| Compound | Symmetry | System | Functional | Remark | Formation energy ΔE_f with the Fermi level at the center of the bandgap [eV] | Equilibrium charge state for a mid-gap Fermi level [e] |
|---|---|---|---|---|---|---|
| ordered Hf0.5Zr0.5O2 | P-1, #2 | Fe atom occupying a Zr lattice site (FeZr), chemically ordered alloy, elemental reservoirs (Δμ_i = 0 for all species) | r²SCAN with HSE06 band edges | not checked against measurements | 7.12 | -1 |
| ordered In0.25Al0.75P | P-43m, #215 | interstitial Fe atom (Fe_{i}), chemically ordered alloy, elemental reservoirs (Δμ_i = 0 for all species) | r²SCAN with HSE06 band edges | a lower state may be missing; not checked against measurements | 1.91 | 1 |